Calculated properties

At the rMS-RPBEl level, LuScSi (space group I4/mmm) (-2% equibiaxial strain in (001)) shows a D(E) averaged from about 0.2 eV below to about 0.2 eV above EF of 1.094 states/eV per atom, a total energy per atom referenced to zero strain of 11.81 meV atom⁻¹ and an average in-plane normal stress (+ tensile, − compressive) of -3.753 GPa.
According to QSGW, FHHgO (space group Pmn21) has a calculated band-gap energy of 3.2 eV.